Q: What does DFT-r2SCAN give for an O vacancy with added N near the interface of amorphous HfO2 on amorphous InGaZn4O7 (2.7 Å into the amorphous InGaZn4O7 from interface 1) (remark: one site in one model; shallow levels aren't counted; the passivant doesn't stay bonded at the defect; the defect moves or rebonds away from this site; includes a wider rearrangement of the stack; a more oxidized form may be more stable; its depth differs with its charge)?
A: The stable charge state at the VBM of amorphous InGaZn4O7 is 5 e.